First-principles data

With transition-state theory on optB88-vdW//r2SCAN+rVV10, we obtain for the reaction O-H* + Hf(MeCp)2Me2 → O-Hf(MeCp)2Me* + CH4 (Hf(MeCp)2Me2 = dimethylbis(methylcyclopentadienyl)hafnium) on amorphous SiO2 with a methylated surface, used as a model of SiOCH, having 2.8 Si-CH3 and 1.4 OH per square nanometer (1.45 nm² supercell, gas pressure 10 Pa) (remark: r2SCAN+rVV10 missed its lab check on sticking probabilities; one patch of a glass that a learned potential made; the slab may have a lower form) a Arrhenius activation energy of the reaction from the adsorbed state (250 °C) of 0.36 eV, a log10 of the rate constant of the reaction from the adsorbed state in s⁻¹ (250 °C) of 7.8, a log10 of the reverse rate constant in s⁻¹ (250 °C) of -12.9 and a log10 of the reaction probability per collision (250 °C) of -1.2.